First-principles data

When Rh3Ru4 (space group No. 176) is calculated with HSE12s, the average DOS within approximately ±0.4 eV of the Fermi level is 0.827 states/eV per atom.
When the neutral Hg self-interstitial (Hg_{i}) in HgFr2F6 (space group No. 225) (36-atom simulation cell) is calculated with HSE (remark: doubtful: the average over energy may be far from the value at the Fermi level itself, and can even change the other way), the average DOS within approximately ±0.4 eV of the Fermi level is 0.452 states/eV per atom.
When a neutral Pd-on-Pt antisite in PtPdGe4 (space group R-3m) (24-atom cell) is calculated with GGA-PBEsol, the average DOS within approximately ±0.4 eV of the Fermi level is 0.414 states/eV per atom.
We ran HSE on a neutral Rh vacancy defect (Vac_{Rh}) in Al2GaCuRh2Hf3 (space group No. 8) (27-atom simulation cell) and found that its average DOS within approximately ±0.4 eV of the Fermi level is 0.236 states/eV per atom.
When a neutral Te vacancy defect (Vac_{Te}) (site 5 of 7) in Zr3HfSeTe7 (space group No. 6) (24-atom simulation cell) is calculated with HSE06+D3(BJ), the average DOS within approximately ±0.4 eV of the Fermi level is 0.302 states/eV per atom.
When a neutral Hf vacancy defect (Va_{Hf}) in FeV3Hf2 (space group No. 166) (24-atom simulation cell) is calculated with r²SCAN-L, the average DOS within approximately ±0.4 eV of the Fermi level is 1.253 states/eV per atom.
When K incorporated on the La sublattice (K_{La}) in Cu2LaSrSb2 (space group No. 164) (substitution level 1/4) is calculated with HSE12, the average DOS within approximately ±0.4 eV of the Fermi level is 0.256 states/eV per atom.
We ran HSE12 on Sn incorporated on the Al sublattice (Sn_{Al}) (14-fold site) in Al3Co4Ti2 (space group No. 164) (substitution level 1/12) and found that its average DOS within approximately ±0.4 eV of the Fermi level is 0.232 states/eV per atom, its degree of spin polarisation around EF is 40.76 %, its net spin magnetic moment per cell is 21.3 μ_B and its maximum local spin moment is 1.828 μ_B.
When a neutral O interstitial (O_{i}) in Ir3Sc5 (space group No. 193) (32-atom simulation cell) is calculated with TM, the average DOS within approximately ±0.4 eV of the Fermi level is 0.748 states/eV per atom.
When Lu5Sn3O (space group Fmmm) is calculated with HSE03, the average DOS within approximately ±0.4 eV of the Fermi level is 0.498 states/eV per atom.
When Cd incorporated on the Al sublattice (Cd_{Al}) (5-fold site) in Al3MgBa2Ge4 (space group No. 21) (substitution level 1/9) is calculated with HSE, the average DOS within approximately ±0.4 eV of the Fermi level is 0.231 states/eV per atom.
We ran HISS on SnGa3Au4Ba2 (space group No. 115) and found that its average DOS within approximately ±0.4 eV of the Fermi level is 0.384 states/eV per atom.
We ran vdW-DF3-opt1 on WNbGeSi3 (space group No. 99) and found that its average DOS within approximately ±0.4 eV of the Fermi level is 0.261 states/eV per atom.
We ran r²SCAN on Cr8TaZr3 (space group No. 8) and found that its average DOS within approximately ±0.4 eV of the Fermi level is 0.640 states/eV per atom.
When Cu substituting for Ni (next to 1 La, 4 Ni, 3 Sn and 3 Y) in LaYNi4Sn2 (space group P-6m2) (1 in 16) is calculated with GGA-PBEsol, the average DOS within approximately ±0.4 eV of the Fermi level is 0.695 states/eV per atom.
When a neutral Ge vacancy defect (Vac_{Ge}) (9-fold site) in TaTiGe (space group No. 157) (27-atom simulation cell) is calculated with r²SCAN+SOC, the average DOS within approximately ±0.4 eV of the Fermi level is 0.578 states/eV per atom.
When V2Ti3C5 (space group No. 12) is calculated with rMS-RPBEl, the average DOS within approximately ±0.4 eV of the Fermi level is 0.336 states/eV per atom.
We ran MS-B86bl on Sb substituting for Ta in LaTa4O12 (space group Im-3m) (1 in 8) and found that its average DOS within approximately ±0.4 eV of the Fermi level is 0.377 states/eV per atom.
We ran optB88-vdW on Al4Zn4Mg5 (space group No. 2) and found that its average DOS within approximately ±0.4 eV of the Fermi level is 0.386 states/eV per atom.
We ran r²SCAN+SOC on Cd incorporated on the Al sublattice (Cd_{Al}) (4-fold site) in AlLa (space group No. 63) (6.25% Cd doping) and found that its average DOS within approximately ±0.4 eV of the Fermi level is 0.611 states/eV per atom.
When Au3CuV2 (space group No. 6) is calculated with vdW-DF2, the average DOS within approximately ±0.4 eV of the Fermi level is 0.958 states/eV per atom, the degree of spin polarisation around EF is 54.93 % and the maximum local spin moment is 1.889 μ_B.
When neutral W on the Ti site (W_{Ti}) in AlWNbTi (space group No. 216) (32-atom simulation cell) is calculated with TPSS, the average DOS within approximately ±0.4 eV of the Fermi level is 0.794 states/eV per atom.
When Co incorporated on the Fe sublattice (Co_{Fe}) in FeMoV2 (space group No. 123) (substitution level 1/8) is calculated with r²SCAN+rVV10 (remark: doubtful: the cells may be in different spin or electronic states, so their differences needn't come from the stated change), the average DOS within approximately ±0.4 eV of the Fermi level is 0.667 states/eV per atom, the degree of spin polarisation around EF is 13.87 %, the net spin magnetic moment per cell is 5.662 μ_B and the maximum local spin moment is 2.360 μ_B.
When Ta substituting for Zr (next to 3 C) in Zr3AlCN (space group P-3m1) (1 in 18) is calculated with r²SCAN, the average DOS within approximately ±0.4 eV of the Fermi level is 0.359 states/eV per atom.
When Li incorporated on the Ga sublattice (Li_{Ga}) in GaPt2Ca2 (space group No. 2) (substitution level 1/6) is calculated with GGA-PBEsol, the average DOS within approximately ±0.4 eV of the Fermi level is 0.378 states/eV per atom.
We ran HSE on Pt substituting for Rh in SrRhZnIn (space group R3m) (1 in 8) and found that its average DOS within approximately ±0.4 eV of the Fermi level is 0.454 states/eV per atom.
When the neutral Y self-interstitial (Y_{i}) in Pt4Y3Ge4 (space group No. 12) (33-atom simulation cell) is calculated with vdW-DF2, the average DOS within approximately ±0.4 eV of the Fermi level is 0.396 states/eV per atom.
We ran r²SCAN on Zn3AgBa4 (space group No. 25) and found that its average DOS within approximately ±0.4 eV of the Fermi level is 0.917 states/eV per atom.
When A15 V3Pd (space group Pm-3n) is calculated with AM05, the average DOS within approximately ±0.4 eV of the Fermi level is 1.368 states/eV per atom.
When a neutral F interstitial in Rb2KPdF6 (space group I4/m) (30-atom cell) is calculated with GGA-PBEsol, the average DOS within approximately ±0.4 eV of the Fermi level is 0.423 states/eV per atom.
We ran HSE on orthorhombic lanthanum titanium trioxide and found that its average DOS within approximately ±0.4 eV of the Fermi level is 0.325 states/eV per atom.
When a neutral Sc vacancy defect (Vac_{Sc}) (next to 1 Ni, 6 Sc and 7 Zn) in Zn5NiSc6 (space group No. 65) (36-atom simulation cell) is calculated with vdW-DF, the average DOS within approximately ±0.4 eV of the Fermi level is 0.817 states/eV per atom.